{"compound": "HfZr5N6", "space_group": "P-6m2", "method": "PET-OMat-S (machine-learned potential)", "isotropic shear modulus μ (Hill approximation) [GPa]": 138.4, "VRH-averaged elastic modulus E [GPa]": 346.5, "stiffness matrix element C11 [GPa]": 442.3, "stiffness matrix element C12 [GPa]": 138.7, "stiffness matrix element C13 [GPa]": 115.8, "stiffness matrix element C33 [GPa]": 471.6}